| Formula | Space group | Method | Result |
|---|---|---|---|
| Be₂MgTe₄Zn | #4 | HSE | calculated minimum vertical gap between the valence and conduction bands 2.79 eV |
| BiCo₂S₂Sb | #4 | HSE | calculated minimum vertical gap between the valence and conduction bands 1.31 eV |
| yttrium oxyorthogermanate | #15 | HSE | calculated minimum vertical gap between the valence and conduction bands 5.87 eV; calculated band gap with SOC 5.86 eV |
| AgGaMg₂Se₄ | #31 | HSE | calculated minimum vertical gap between the valence and conduction bands 2.56 eV; calculated band gap with SOC 2.47 eV |
| LiBiO2(OH)2 | C2/c | HSE | calculated minimum vertical gap between the valence and conduction bands 3.07 eV |
| O₁₃S₂Te₄ | #6 | HSE | calculated minimum vertical gap between the valence and conduction bands 4.39 eV |
| ilmenite-type ZnGeO3 | R-3 | r²SCANh | calculated minimum vertical gap between the valence and conduction bands 4.45 eV; theoretical density 6.32 g/cm3; ΔE vs. competing phases 17 meV/atom |
| GaTeI | P3m1 | HSE | calculated minimum vertical gap between the valence and conduction bands 1.70 eV |
| Mo₃N₂O₁₄ | #44 | HSE | calculated minimum vertical gap between the valence and conduction bands 3.54 eV; calculated band gap with SOC 3.13 eV |
| Na₄S₂₀W₅ | #1 | r²SCAN | calculated minimum vertical gap between the valence and conduction bands 1.62 eV; calculated band gap with SOC 1.52 eV |
| Al₂LiO₆Ta | #146 | r²SCAN | calculated minimum vertical gap between the valence and conduction bands 4.84 eV |
| AlGaLiMg₄NaTe₈ | #111 | HSE | calculated minimum vertical gap between the valence and conduction bands 2.88 eV; calculated band gap with SOC 2.57 eV |